[r2SCAN+rVV10] hydroxylated α-cristobalite SiO2(101) (single silanols, 4.9 OH/nm²), band of the antisymmetric Hf-Cl stretch of Cl bonded to Hf (mixed with the skeletal bend at Si bonded to four O; 2 modes per cell) at the reacting site after the step Si-O-H* + HfCl4 → Si-O-HfCl3* + HCl (earlier: SiCl4 binds at O-H and loses Cl as HCl, then H2O replaces the grafted group's Cl with OH, releasing HCl (three times)), 1.6 nm² surface cell (remark: such values missed their lab check in r2SCAN+rVV10; the product may have lower forms; less sure, as it couples to atoms that were held): harmonic vibrational frequency (intensity-weighted average) = 341 cm-1, harmonic freq. (deuterated, H → D) = 325 cm-1